First-principles data

- am-Ga<sub>2</sub>O<sub>3</sub>, O atom (bonded to 3 Ga; 3.11 Å from the defect) at an O vacancy (charge +2; the missing O was bonded to 4 Ga; nearest metals Ga at 2.0 Å, Ga at 2.1 Å, Ga at 2.5 Å, Ga at 2.7 Å and Ga at 3.1 Å): DFT (r2SCAN) (remark: not checked against measurements; a learned potential made the glass; without the cell's charged background, about 0.2 eV higher per unit of positive charge; with the core hole its sign may differ) ΔE<sub>B</sub>(O 1s, initial state) with respect to the pristine-film O average -0.15 eV, initial-state O 1s core-level shift (CLS) from the same atom's binding energy in the pristine structure 0.19 eV